We ran PBEsol on HSE06 geometries on the complex formed by F incorporated on the O sublattice and Ti incorporated on the Hf sublattice in ZrHfO₄ (Pc) (polar orthorhombic phase, Hf and Zr in alternate (001) planes, charge 0, spin 1/2, on the O site with 2 Hf and 1 Zr at a mean 2.11 Å, about C1 symmetry, nucleus: Hf with 7 O at 2.02 to 2.29 Å, 3.72 Å from the atom with the most spin) (remark: hardly checked against measurements for such a metal; the isotropic part lacks core polarization) and found that its isotropic ¹⁷⁷Hf hyperfine coupling a is -1.20 MHz and its axial ¹⁷⁷Hf hyperfine coupling b (A∥ = a + 2b) is -0.17 MHz.
When the complex formed by Sc incorporated on the Hf sublattice and Ta incorporated on the Hf sublattice in monoclinic HfO₂ (P2₁/c) (charge +1, spin 1/2, about C1 symmetry, nucleus: Hf with 7 O at 2.04 to 2.21 Å, 2.14 Å from the atom with the most spin) is calculated with HSE06 (remark: the isotropic part lacks core polarization), the isotropic ¹⁷⁷Hf hyperfine coupling a is -18.9 MHz and the axial ¹⁷⁷Hf hyperfine coupling b (A∥ = a + 2b) is -0.80 MHz.